{"compound": "In3AlAs4", "space_group": "P-43m", "system": "Na on In's site, an ordered alloy", "method": "DD-RSH-CAM", "r_min(Na–Al), charge state q = +2 [Å]": 2.77, "displacement of Na from the lattice site in charge state +2 [Å]": 2.61, "r_min(Na–As), charge state q = 0 [Å]": 2.74, "displacement of Na from the lattice site in charge state 0 [Å]": 0.38}